| Crystal | Symmetry | Case | Method | Phase-matched effective d at 1064 nm in the best direction [pm/V] | Phase-matched d²/n³ at 1064 nm [pm²/V²] | Powder's d at 1064 nm [pm/V] | Largest d for like polarisations at 1064 nm [pm/V] |
|---|---|---|---|---|---|---|---|
| Pb2(CO3)F2 | No. 8 | wavelength: 1064 | at 1064 nm, r2SCAN carried to HSE06's gap by Miller's rule | 2.17 | 0.77 | 1.86 | 3.46 |